Calculated properties

| crystal | symmetry | system | theory | remark | result |
|---|---|---|---|---|---|
| Mn4V3W | Pmmm, #47 | - | r2SCAN | - | lattice constant a 2.893 Å; lattice constant b 4.092 Å; lattice constant c 8.157 Å |
| GaN2Y | P3m1, #156 | Sr(Y), 1 in 9 | r2SCAN | - | lattice constant a 3.531 Å; lattice constant c 5.580 Å; mean distance from the doped site to its 4 nearest neighbours 2.370 Å; change in volume per atom 1.457 % |
| Ge2S2Te | Cc, #9 | Sn(Ge) (4-fold site), 1 in 12 | r2SCAN | - | lattice constant a 9.406 Å; lattice constant b 14.88 Å; lattice constant c 6.878 Å; mean distance from the doped site to its 4 nearest neighbours 2.616 Å; change in volume per atom 1.306 % |
| Al5BaPd2 | Immm, #71 | - | r2SCAN | - | lattice constant a 4.208 Å; lattice constant b 7.347 Å; lattice constant c 10.27 Å |
| O6Sr2TaZr | P-1, #2 | - | r2SCAN | - | lattice constant a 5.745 Å; lattice constant b 5.749 Å; lattice constant c 5.755 Å |
| Hf2RuTa | P4/mmm, #123 | - | r2SCAN | - | lattice constant a 3.219 Å; lattice constant c 7.116 Å |
| HfTa3V8 | P3m1, #156 | - | r2SCAN | - | lattice constant a 5.092 Å; lattice constant c 8.114 Å |
| Cd5HgS3Se3 | P3m1, #156 | - | r2SCAN | - | lattice constant a 4.256 Å; lattice constant c 20.81 Å |
| N2YZr | P4/mmm, #123 | - | r2SCAN | - | lattice constant a 3.346 Å; lattice constant c 4.714 Å |
| SrZrGeO5 | C2/c | Sn substituting for Zr, 1 in 4 | r2SCAN | - | lattice constant a 6.964 Å; lattice constant b 9.346 Å; lattice constant c 7.486 Å; mean distance from the doped site to its 6 nearest neighbours 2.073 Å; change in volume per atom -1.040 % |
| MgO5SiV | Cc, #9 | - | r2SCAN | - | lattice constant a 6.036 Å; lattice constant b 8.450 Å; lattice constant c 7.021 Å |
| SSc4 | R-3m, #166 | - | r2SCAN | - | lattice constant a 3.434 Å; lattice constant c 33.52 Å; density 3.082 g/cm³; mean distance to the nearest neighbour 2.855 Å; shortest distance between two atoms 2.552 Å |
| Sr2In3 | C2/m | - | r2SCAN | - | lattice constant a 11.10 Å; lattice constant b 11.16 Å; lattice constant c 5.251 Å |
| AlN7Sc6 | I4/mmm, #139 | - | r2SCAN | - | lattice constant a 3.155 Å; lattice constant c 30.97 Å |
| Pt5Se6Te4 | P-1, #2 | - | rVV10 | - | lattice constant a 3.950 Å; lattice constant b 6.629 Å; lattice constant c 14.58 Å |
| CrO4ScZn | Imma, #74 | - | r2SCAN | - | lattice constant a 5.929 Å; lattice constant b 6.127 Å; lattice constant c 8.501 Å |
| Cd3Se2Te | Fdd2, #43 | - | r2SCAN | - | lattice constant a 8.875 Å; lattice constant b 26.62 Å; lattice constant c 12.54 Å |
| Co2Pu | Fd-3m, #227 | Fe(Co), 1 in 16 | PBEsol | doubtful | lattice constant a 6.928 Å; mean distance from the doped site to its 6 nearest neighbours 2.455 Å; change in volume per atom 0.266 % |
| Ag5Au7 | C2/m, #12 | - | r2SCAN | - | lattice constant a 12.41 Å; lattice constant b 4.118 Å; lattice constant c 9.163 Å |
| Mg2CuGa8 | Cmmm | In substituting for Ga (site 1 of 3), 1 in 24 | r2SCAN | - | lattice constant a 5.915 Å; lattice constant b 5.983 Å; lattice constant c 10.94 Å; mean distance from the doped site to its 12 nearest neighbours 3.048 Å; change in volume per atom 1.718 % |
| Rb11RaK8Cu4Sb8 | R3m | - | PBEsol | - | lattice constant a 12.02 Å; lattice constant c 28.36 Å |
| B20 GeRu | - | Zr(Ru), 1 in 16 | r2SCAN | - | lattice constant a 4.887 Å; mean distance from the doped site to its 13 nearest neighbours 2.833 Å; change in volume per atom 2.046 % |
| As6GaIn7Sb2 | Pm, #6 | Hg(In) (site 4 of 7), 14.3% Hg | r2SCAN | - | lattice constant a 10.71 Å; lattice constant b 4.284 Å; lattice constant c 10.75 Å; mean distance from the doped site to its 4 nearest neighbours 2.660 Å; change in volume per atom -0.452 % |
| B6NbV4 | Cmmm, #65 | - | PBEsol | - | lattice constant a 2.997 Å; lattice constant b 21.30 Å; lattice constant c 3.088 Å |